Computed values

WC gives the ordered Cd0.4Zn0.6S(010) surface [#8] (3.9 Å film) an electron affinity of 3.48 eV. r2SCAN+rVV10 gives the ScCuOS(11-20) surface [#166] (7.2 Å film) an electron affinity of 3.78 eV. HSE06 predicts that the (11-20) surface of Mg2Pb3S3Se2 [R-3m] (4.0 Å film) has an electron affinity of 2.65 eV. PBEsol predicts that the (010) surface of In2SnTeO8 [Cmmm] (10.5 Å film) has an electron affinity of 6.38 eV. r2SCAN+rVV10 predicts that the Na3CrO4(100) surface [#121] (5.0 Å film) has an electron affinity of 2.09 eV. rev-vdW-DF2 gives a sheet of HfZrSSe3 [Cm] (3 layers) an electron affinity of 5.42 eV. HSE06 predicts that the SrPuO4(11-20) surface [#166] (5.8 Å film) (remark: doubtful) has an electron affinity of 3.88 eV. PBEsol predicts that the ordered Mg0.8Zn0.2Se(100) surface [#119] (8.3 Å film) has an electron affinity of 3.69 eV. PBEsol gives the Rb2NaZrOF5(100) surface [#107] (9.2 Å film) an electron affinity of 1.87 eV. HSE06 gives the ordered GaP0.2As0.4Sb0.4(010) surface [#8] (4.1 Å film) an electron affinity of 3.53 eV. HSE06 predicts that neutral sulfur on the tellurium site in a sheet of Bi2STeI2 (36-atom cell) (remark: doubtful) has an electron affinity of 4.61 eV. HSE06@PBE predicts that the ordered GaP0.6As0.4(100) surface [#5] (13.1 Å film) has an electron affinity of 3.53 eV. r²SCAN predicts that the Na2ThAs2(10-11) surface [#164] (17.2 Å film) has an electron affinity of 4.11 eV. r2SCAN+D3(BJ)-ATM gives the (100) surface of SnTe5 [P2/m] (5.5 Å film) an electron affinity of 5.51 eV. PBEsol gives the (101) surface of LaAuO [P4/nmm] (3.5 Å film) an electron affinity of 2.62 eV. mBEEF gives the ordered Cd0.2Hg0.4Zn0.4Te(010) surface [#160] (6.7 Å film) an electron affinity of 4.10 eV. TM predicts that the IrAsTe(001) surface [#14] (15.5 Å film) has an electron affinity of 4.55 eV. rMS-RPBEl gives the ordered Hg0.5Zn0.5Te(100) surface [#33] (11.5 Å film) an electron affinity of 3.96 eV. LDA gives the ordered Si0.5Sn0.5(001) surface [#199] (7.1 Å film, hydrogen-capped) an electron affinity of 4.03 eV. HSE06 gives the (010) surface of Zn5S3Se2 [Imm2] (9.7 Å film) an electron affinity of 3.25 eV. vdW-DF2 gives the BeGeN2(010) surface [#33] (14.8 Å film) an electron affinity of 3.83 eV. HSE06+D3 predicts that a free-standing 2D crystal of In3Ga3S2Te4 [#8] (3 layers) has an electron affinity of 3.84 eV. rMS-RPBEl gives the BaSnO3(11-20) surface [#148] (11.4 Å film) an electron affinity of 2.37 eV. When BaSnO3 (Pm-3m) is measured, the electron affinity is 3.91 eV. PBEsol gives the BaSrNCl(11-20) surface [#160] (3.9 Å film) an electron affinity of 1.42 eV. HISS gives a free-standing 2D crystal of HfTeSe4 an electron affinity of 4.57 eV. r²SCAN gives the LaSeO3F(010) surface [#11] (14.7 Å film) (remark: doubtful: the cells may differ in a second way, such as a distortion that only some of them made, so their differences needn't come from the stated change) an electron affinity of 2.25 eV. r²SCAN predicts that the ordered InP0.75As0.25(11-20) surface [#160] (8.4 Å film) has an electron affinity of 3.88 eV. LDA predicts that the (11-20) surface of RbCdInCl6 [P312] (6.7 Å film) has an electron affinity of 4.37 eV. BEEF-vdW predicts that the Li3ClI2(100) surface [#44] (6.4 Å film) has an electron affinity of 2.36 eV. PBEsol predicts that the (010) surface of CaO3 [Aea2] (9.1 Å film) has an electron affinity of 2.42 eV. LDA gives a film with its surfaces parallel to the (11-20) planes of KZnP (about 8 Å thick, with Na for the outermost K) an electron affinity of 3.51 eV. PBE0@PBE predicts that the (11-20) surface of Ba2TlPCl2 [P-6m2] (8.9 Å film) has an electron affinity of 1.70 eV.